First-principles data

Crystal, Case, Theory, Remark, out-of-plane IR intensity per cell [km/mol]
hydrogen-covered 2×1 silicon (001) surface, "band of the scissor of SiH2 bonded to two Si (2 modes per cell) at the reacting site before the step H* + H* → H2(g) (with one atom from each of two neighbouring top atoms that aren't dimerised (SiH-H and SiH-H); each site atom also has an outer H), lateral cell size 2.4 nm²", r2SCAN+rVV10, "not checked against measurements; this method's intensities are noisy on Si and Ge, and weak ones by twofold or more", 25